1. polar orthorhombic Hf₀.₇₅Zr₀.₂₅O₂ (space group 29) with a cation-site Ti fraction of 6.25%, stress-free, one quasi-random Hf23Zr7Ti2O64 cell: DFT-PBEsol (remark: not checked against measurements) isotropic aggregate bulk modulus, (KV + KR)/2 203 GPa, shear modulus G (VRH) 108 GPa
2. HCHO* → CH₂* + O* on Ru(0001) with 1.9 chd per nm², 1.59 nm² cell, chd: 1,3-cyclohexadiene: harmonic transition-state theory on RPBE//rev-vdW-DF2 (remark: any barrier to entering the layer is left out) log10(sr) at 300 °C, with sr the reactive sticking coefficient without blocking by the layer -7.9
3. GaAs (gallium arsenide), Te replacing As paired with As on the Ga site, charge 0, spin 1/2, about C3v symmetry, nucleus: As with 3 Ga at 2.44 to 2.45 Å and 1 As at 2.51 Å, 2.51 Å from the atom with the most spin, mean of 3 alike: DD-PBE0 on HSE06 geometries CQ(⁷⁵As) 55.3 MHz, spin density integrated over the atom's Voronoi cell 0.095 electrons
4. α-In₂Se₃-type monolayer Ga₂S₂Se (S-Ga-Se-Ga-S, bottom to top), uniform polarization reversal at fixed lattice, starting with the fourfold metal below and sixfold above, s is the path length over all atoms: r2SCAN+rVV10 (remark: not checked against measurements) ΔE(s = 2.11 Å) 68.3 meV per 5-atom cell
5. MgZnO₂ (magnesium zinc oxide) (space group Pmc2₁, no. 26), Nb replacing Mg, an ordered alloy: DFT-r2SCAN (remark: the spin is unsure) unpaired-electron count n_unp at a net charge of +3 0.0, unpaired-electron count n_unp at a net charge of +2 1, unpaired-electron count n_unp at a net charge of +1 2, m_loc(Nb), q = +2, PAW-sphere projection 0.75 μ_B, m_loc(Nb), q = +1, PAW-sphere projection 0.91 μ_B
6. GaN (gallium nitride), N vacancy paired with O replacing N, charge +1, spin 1/2, about Cs symmetry, nucleus: N with 4 Ga at 1.94 Å, 4.83 Å from the atom with the most spin, mean of 2 alike: r2SCAN on HSE06 geometries (remark: in a test radical the isotropic part was over 25% off the all-electron value) a_iso(¹⁴N) 17.7 MHz, ¹⁴N anisotropic hyperfine constant b (A∥ = a + 2b) 2.00 MHz
7. the reaction Rh(MeCp)* → Rh* + (MeCp)* on Rh(100): harmonic transition-state theory on RPBE//rev-vdW-DF2 (remark: a ligand is bound by another atom than usual; an adsorbate's ring lies on the surface, and has nearly left its metal) log10(kf/s⁻¹) at 200 °C 11.1, log10(kf/s⁻¹) at 300 °C 11.4, log10(kf/s⁻¹) at 400 °C 11.6
8. α-quartz SiO₂, Cu interstitial paired with Ge replacing Si, charge +1: DFT-r2SCAN (remark: such values missed their lab check) ΔEB(O 1s) w.r.t. perfect bulk (initial-state approx., 1 atom, 3.2 Å from defect center) 2.07 eV, ΔEB(O 1s) w.r.t. perfect bulk (initial-state approx., 1 atom, 3.3 Å from defect center) 1.06 eV, ΔEB(O 1s) w.r.t. perfect bulk (initial-state approx., 1 atom, 3.4 Å from defect center) 1.20 eV, ΔEB(Si 2p) w.r.t. perfect bulk (initial-state approx., 1 atom, 3.4 Å from defect center) 0.77 eV, ΔEB(O 1s) w.r.t. perfect bulk (initial-state approx., 1 atom, 3.6 Å from defect center) 1.13 eV, ΔEB(Si 2p) w.r.t. perfect bulk (initial-state approx., 1 atom, 3.9 Å from defect center) 1.22 eV
9. amorphous In-Ga oxide (In:Ga = 1:5), O atom (bonded to 1 In and 3 Ga; 3.19 Å from the defect) at an O vacancy (charge 0; the missing O was bonded to 3 Ga; nearest metals Ga at 1.5 Å, Ga at 2.0 Å, Ga at 2.1 Å, In at 3.5 Å and Ga at 3.7 Å): LAK on r2SCAN geometries (remark: such values missed their lab check; a learned potential made the glass) ¹⁷O C_Q -2.26 MHz
10. amorphous oxide of Ga and Zn in the atomic ratio 2:1, Ga atom (bonded to 5 O; to 4 O without the defect; 2.40 Å from the defect) at interstitial H (charge -1; as a hydroxyl; nearest metals Ga at 2.4 Å, Zn at 2.7 Å, Ga at 2.7 Å, Ga at 3.0 Å and Zn at 3.1 Å): DFT-r2SCAN (remark: not checked against measurements; a learned potential made the glass; metals trap two of the electrons; without the cell's charged background, about 0.2 eV higher per unit of positive charge; with the core hole its sign may differ) Ga 1s binding energy shift in the initial-state approximation, relative to the Ga mean in the pristine film -0.58 eV, initial-state Ga 1s core-level binding energy shift relative to the same atom in the defect-free structure -0.55 eV
11. CH₂ adsorbed on Mo(110) already carrying 3.6 PF₃ adsorbates per square nanometre, 1.12 nm² cell: rev-vdW-DF2 minimum adsorbate–surface C–Mo distance 2.18 angstrom, minimum adsorbate–surface H–Mo distance 2.02 angstrom, longest carbon-hydrogen bond length in the adsorbate 1.16 angstrom
12. amorphous oxide of In and Ga in the atomic ratio 1:1, In atom (bonded to 6 O; 2.49 Å from the defect) at interstitial H (charge -1; as a hydroxyl; nearest metals In at 2.5 Å, In at 2.5 Å, In at 2.6 Å, In at 2.8 Å and Ga at 3.0 Å): LAK on r2SCAN geometries (remark: such values missed their lab check, which had only other elements; a learned potential made the glass; metals trap two of the electrons, and in HSE06 such forms are almost never as stable as charge +1; includes a lasting rearrangement of the glass) ¹¹⁵In C_Q -228 MHz